Computed values

the reaction MoO(OH)* + H* → MoO* + H2O* on Si-terminated Mo3Si(110) by r2SCAN+rVV10//rev-vdW-DF2 (remark: the same calculation in rev-vdW-DF2 missed its lab check; the saddle is only one stage's, and another may be higher; DFT didn't follow the whole path) => activation barrier from the separately adsorbed reactants 1.19 eV
reaction Ru(CH2CHCHCH2)(PhEt)* + O* → Ru(PhEt)* + CH2CHCHCH2O* on Ru(0001), PhEt: ethylbenzene by rev-vdW-DF2 (remark: this method missed its lab check; only an estimate, as no saddle converged) => activation barrier from the separately adsorbed reactants 1.95 eV
reaction Ir(cod)(Cp)* + O* → Ir(cyclo[CCHCHCHCH])(cod)* + OH* on Ir(111), cod: 1,5-cyclooctadiene by optB88-vdW//rev-vdW-DF2 (remark: the same calculation in rev-vdW-DF2 missed its lab check; a lower path, on which other bonds change too, may exist; only an estimate, as no saddle converged) => activation barrier from the separately adsorbed reactants 0.70 eV
adsorbed NH3 + adsorbed Cl → adsorbed NH2 + adsorbed HCl on Al-terminated Al3Ta(110) by RPBE//rev-vdW-DF2 (remark: a lower minimum lies just before the saddle) => activation barrier from the separately adsorbed reactants 1.38 eV
surface reaction H2* + Cl* → HCl* + H* on the Al/Ni-terminated NiAl(110) surface by r2SCAN+rVV10//rev-vdW-DF2 (remark: the same calculation in rev-vdW-DF2 missed its lab check; DFT didn't follow the whole path) => activation barrier from the separately adsorbed reactants 0.85 eV
reaction Pt(MeCp)(CH3)3* + O* → Pt(MeCp)(CH2)(CH3)2* + OH* on Pt(111) by RPBE//rev-vdW-DF2 => activation barrier from the separately adsorbed reactants 1.09 eV
the reaction CHCHCHCH(CH)O* + O* → CHCHCHCH(C)O* + OH* on Mo(111) by optB88-vdW//rev-vdW-DF2 (remark: the same calculation in rev-vdW-DF2 missed its lab check) => activation barrier from the separately adsorbed reactants 1.05 eV
RhCl(CO)2* + Al* → AlCl* + Rh(CO)2* on RhAl(110) (mixed Al/Rh termination) by r2SCAN+rVV10//rev-vdW-DF2 (remark: the same calculation in rev-vdW-DF2 missed its lab check; close to its periodic image, so may depend on the cell's size) => activation barrier from the separately adsorbed reactants 0.44 eV
surface reaction CH3N(C)CH2CN(CH2)CH3* + O* ⟶ CH3N(C)CH2CN(CH)CH3* + OH* on the Ni(111) slab by r2SCAN+rVV10//rev-vdW-DF2 (remark: the same calculation in rev-vdW-DF2 missed its lab check) => activation barrier from the separately adsorbed reactants 1.11 eV
the reaction TiCpCl3* + AlH3* → TiCpCl2* + AlH3Cl* on Al-terminated Al3Ti(110) by optB88-vdW//rev-vdW-DF2 (remark: the same calculation in rev-vdW-DF2 missed its lab check; only an estimate, as no saddle converged) => activation barrier from the separately adsorbed reactants 0.56 eV
the reaction H2* + F* → HF* + H* on Si-terminated tetragonal MoSi2(112) by RPBE//rev-vdW-DF2 => activation barrier from the separately adsorbed reactants 1.78 eV
the reaction Rh(acac)(CO)2* + O* → Rh(CO)2* + CH3C(O)2CHC(CH3)O* on Rh(111) precovered with 7.6 O per nm², 1.57 nm² cell, acac: acetylacetonate by rev-vdW-DF2 (remark: this method missed its lab check on clean surfaces' barriers; the layer rearranges into a higher form than its reference, and a lower one may exist; the search may have missed a lower arrangement of the layer; the barrier may be too low, as DFT didn't follow the whole path; DFT didn't follow the whole path) => activation barrier from the separately adsorbed reactants 2.09 eV
reaction SiCl* + H* → HCl* + Si* on Co/Si-terminated CoSi(100) precovered with 16.2 Si per nm², surface cell area 1.17 nm² by RPBE//rev-vdW-DF2 (remark: the surface itself rearranges; the layer rearranges into a lower form than its reference; an adsorbed state may be short-lived; the barrier may be far too high, as the path may not begin at the reactant's lowest pose; the layer is metastable) => activation barrier from the separately adsorbed reactants 2.41 eV
the reaction H2* + F* → HF* + H* on Si-terminated IrSi(011) (axes b < a < c) by rev-vdW-DF2 (remark: this method missed its lab check) => activation barrier from the separately adsorbed reactants 1.42 eV
the reaction TiF2* + H* → TiF* + HF* on Si-terminated C54-TiSi2(111) by r2SCAN+rVV10//rev-vdW-DF2 (remark: the same calculation in rev-vdW-DF2 missed its lab check; the saddle is only one stage's, and another may be higher; DFT didn't follow the whole path) => activation barrier from the separately adsorbed reactants 1.41 eV
reaction CuCl* + SiH3* → Cu* + SiH3Cl* on Cu(111) by optB88-vdW//rev-vdW-DF2 (remark: the same calculation in rev-vdW-DF2 missed its lab check; the saddle is only one stage's, and another may be higher; DFT didn't follow the whole path) => activation barrier from the separately adsorbed reactants 0.62 eV
reaction of adsorbed TiCl4 with adsorbed H to give adsorbed TiCl3 and adsorbed HCl on Al-terminated γ-TiAl(110) by optB88-vdW//rev-vdW-DF2 (remark: the same calculation in rev-vdW-DF2 missed its lab check) => activation barrier from the separately adsorbed reactants 2.32 eV
surface reaction CH2C(O)CHCO* + O* ⟶ CHC(O)CHCO* + OH* on the Co(0001) slab by optB88-vdW//rev-vdW-DF2 (remark: the same calculation in rev-vdW-DF2 missed its lab check) => activation barrier from the separately adsorbed reactants 1.50 eV